Simulation summary

monoclinic SnGeSi<sub>2</sub>O<sub>8</sub> (P2/m); WC (remark: doubtful: it includes the strain energy of another functional's geometry); enthalpy of formation: -2.04 eV atom⁻¹
orthorhombic KScZr<sub>2</sub>O<sub>6</sub> (potassium scandium zirconium oxide) (Amm2); GGA-PBE; enthalpy of formation: -3.06 eV atom⁻¹
hexagonal CoSi (cobalt silicide) (P6<sub>3</sub>/mmc); MACE-MPA-0 (machine-learned potential); enthalpy of formation: -0.35 eV atom⁻¹; vs lab value: CoSi (FeSi type, P213): formation enthalpy -24 kcal/mol
IrRh2NiAl4 (Pmm2); SevenNet-l3i5 (machine-learned potential); enthalpy of formation: -0.97 eV atom⁻¹